Calculated properties

Calculations on Sc3Zr [Pmmn] with r²SCAN yield a bulk modulus of 65 GPa.